r²SCAN predicts that ScTaAlAs (Pmmn) has a DOS within ~0.2 eV of EF of 0.327 states/eV per atom.
PBE predicts that ThCr2Si2-type LaCo2Si2 (I4/mmm) has a DOS within ~0.2 eV of EF of 0.799 states/eV per atom, a free-carrier plasma energy averaged over all directions of 3.869 eV, an intraband plasma frequency ωp (E ∥ ab) of 3.159 eV, a Drude plasma energy ħω_p along the c axis of 4.996 eV, a direction-averaged resistivity scaling figure of merit (ρ0λ) of 13.75 10⁻¹⁶ Ω m² and an in-plane ρ0 × λ (⊥ c) of 18.21 10⁻¹⁶ Ω m².
PBEsol gives Li4CoCuIn2 (R3m) a DOS within ~0.2 eV of EF of 0.530 states/eV per atom, a spin polarization around the Fermi energy of -16.03 % and a max. atomic spin moment ms of 0.302 μB.
r²SCAN predicts that a 2D sheet of WMoTe4 has a DOS within ~0.2 eV of EF of 0.123 states/eV per atom.
PBEsol gives Hf2TiP2O (#139) a DOS within ~0.2 eV of EF of 0.723 states/eV per atom.
PBE predicts that Sc2GeSi (#38) has a DOS within ~0.2 eV of EF of 0.503 states/eV per atom and a Fermi-surface average of vF of 4.423 10⁵ m/s.
PW91 gives Ni2GeSi (Pmn21) (+1% uniaxial strain along [010]) a DOS within ~0.2 eV of EF of 0.295 states/eV per atom.
rev-vdW-DF2 gives SnReS2Se2 (#156) ((0001)-plane biaxial strain: +0.5%) a DOS within ~0.2 eV of EF of 0.506 states/eV per atom, an energy relative to the unstrained structure of 0.492 meV per atom and an average in-plane stress (σxx + σyy)/2 (tensile > 0) of 0.839 GPa.
LDA (VWN) gives CuNi (#187) (in the unit cell of PdNi) (remark: doubtful) a DOS within ~0.2 eV of EF of 1.075 states/eV per atom.
PBE predicts that TaNbN (#8) (uniaxial strain ε = +1.6% along [100]) has a DOS within ~0.2 eV of EF of 0.379 states/eV per atom, an energy relative to the unstrained structure of 3.395 meV per atom and a uniaxial stress (+ tensile, − compressive) of 5.261 GPa.
r²SCAN predicts that Ti2CoAl3 (P4mm) (at 5 GPa) has a DOS within ~0.2 eV of EF of 0.713 states/eV per atom.
optB88-vdW gives Fe3Co4 (#166) (uniaxial strain ε = +0.8% along [11-20]) a DOS within ~0.2 eV of EF of 1.563 states/eV per atom.
PBE predicts that Li4Ag2ZnGe (#160) has a DOS within ~0.2 eV of EF of 0.256 states/eV per atom.
PBEsol predicts that Bi2RuVO6 (#123) (at p = 4 GPa) has a DOS within ~0.2 eV of EF of 0.616 states/eV per atom, a spin polarization around the Fermi energy of 54.06 % and a max. atomic spin moment ms of 0.975 μB.
r²SCAN gives Fe2GaN3 (#44) a DOS within ~0.2 eV of EF of 0.460 states/eV per atom.
LDA gives Ge2ScGaTe5 (#156) a DOS within ~0.2 eV of EF of 0.361 states/eV per atom.
optB88-vdW gives Ni6GaSi (#123) (uniaxial strain ε = -1% along [110]) a DOS within ~0.2 eV of EF of 0.916 states/eV per atom.
r²SCAN predicts that HfTi2NiSi4 (Pm) (-0.75% biaxial strain in the (100) plane) has a DOS within ~0.2 eV of EF of 0.537 states/eV per atom, an energy relative to the unstrained structure of 1.318 meV per atom and an average in-plane stress (σxx + σyy)/2 (tensile > 0) of -1.698 GPa.
PBEsol predicts that Ba2RuTaO6 (#123) ((001)-plane biaxial strain: +2.4%) has a DOS within ~0.2 eV of EF of 0.301 states/eV per atom, a spin polarization around the Fermi energy of -38.27 %, a max. atomic spin moment ms of 0.876 μB, an energy relative to the unstrained structure of 17.38 meV per atom and an average in-plane stress (σxx + σyy)/2 (tensile > 0) of 8.618 GPa.
PBE+D3(BJ) predicts that ZrVS4 (P-6m2) (+1% biaxial strain in the (0001) plane, other dimensions held) has a DOS within ~0.2 eV of EF of 0.344 states/eV per atom, a spin polarization around the Fermi energy of -49.97 %, a max. atomic spin moment ms of 0.751 μB, an energy relative to the unstrained structure of 2.376 meV per atom and an average in-plane stress (σxx + σyy)/2 (tensile > 0) of 1.952 GPa.
LDA gives TaWN2 (P3m1) (+2% uniaxial strain along [0001], other dimensions held) a DOS within ~0.2 eV of EF of 0.782 states/eV per atom, a Fermi-surface average of vF of 2.653 10⁵ m/s, an energy relative to the unstrained structure of 9.165 meV per atom and a uniaxial stress (+ tensile, − compressive) of 11.60 GPa.
RPBE+D3 gives KLaSi4 (#47) a DOS within ~0.2 eV of EF of 0.464 states/eV per atom.
PBEsol predicts that IrAg (#187) has a DOS within ~0.2 eV of EF of 1.247 states/eV per atom.
PBE predicts that Cu2NF (P-4m2) (+3.6% uniaxial strain along [110]) has a DOS within ~0.2 eV of EF of 0.341 states/eV per atom, a Fermi-surface average of vF of 3.390 10⁵ m/s, an energy relative to the unstrained structure of 1.430 meV per atom and a uniaxial stress (+ tensile, − compressive) of 1.149 GPa.
PBEsol predicts that LiZrS2 (#160) has a DOS within ~0.2 eV of EF of 0.381 states/eV per atom and a Fermi-surface average of vF of 5.165 10⁵ m/s.
PW91 predicts that TaVMoSi6 (#3) (at p = 6 GPa) has a DOS within ~0.2 eV of EF of 0.400 states/eV per atom.
PBEsol predicts that YRe2SiC (#63) (uniaxial strain ε = -1.5% along [100]) has a DOS within ~0.2 eV of EF of 0.462 states/eV per atom, an energy relative to the unstrained structure of 2.142 meV per atom and a uniaxial stress (+ tensile, − compressive) of -2.423 GPa.
r²SCAN predicts that W2AuAl5 (#123) ((001)-plane biaxial strain: +1.5%) (remark: doubtful) has a DOS within ~0.2 eV of EF of 0.148 states/eV per atom.
PBEsol predicts that anti-CdI2-type Ta2C ((0001)-plane biaxial strain: -2%) has a DOS within ~0.2 eV of EF of 0.223 states/eV per atom, a Fermi-surface average of vF of 4.166 10⁵ m/s, an energy relative to the unstrained structure of 21.45 meV per atom and an average in-plane stress (σxx + σyy)/2 (tensile > 0) of -12.48 GPa.
AM05 predicts that AuBNI (#156) has a DOS within ~0.2 eV of EF of 0.240 states/eV per atom and a Fermi-surface average of vF of 2.286 10⁵ m/s.
r²SCAN predicts that InGaBi2 (R-3m) has a DOS within ~0.2 eV of EF of 0.578 states/eV per atom and a Fermi-surface average of vF of 9.596 10⁵ m/s.
rSCAN gives HfZrN2 (P-6m2) (-2% biaxial strain in the (0001) plane) a DOS within ~0.2 eV of EF of 0.271 states/eV per atom.